Simulation summary

## CuAuSe3 (C2/c, #15)
r2SCAN results
net magnetization: 0.00 μB/atom

## Sb3O4F (210) (P2/c, #13)
r2SCAN results
surface energy: 0.23 J/m²

## Tl2HfSeS2 (P21/m)
r2SCAN+rVV10 results
shear modulus: 19 GPa
Young's modulus of elasticity: 49 GPa

## monoclinic monocalcium gallate
HSE06 results
calculated E_gap: 4.87 eV